Simulation summary

We ran HSE06 on B_Al in YAl3N4 (Cm, No. 8) (ordered alloy, Wyckoff position 2a, coordinated by 4 N at an average distance of 1.92 Å) (remark: this charge state isn't settled) and found that its nearest-neighbour B–N distance, charge state -1 is 1.46 angstrom and its boron displacement from the lattice site in the -1 charge state is 0.89 angstrom. We ran HSE06 on B_Al in ordered In0.125Al0.875N (Cm, No. 8) (ordered-alloy cell, site 4b, N coordination number 4, mean interatomic distance to these N atoms 1.89 Å) and found that its nearest-neighbour B–N distance, charge state +1 is 1.50 angstrom, its boron displacement from the lattice site in the +1 charge state is 0.56 angstrom, its nearest-neighbour B–N distance, charge state 0 is 1.61 angstrom and its boron displacement from the lattice site in the 0 charge state is 0.04 angstrom.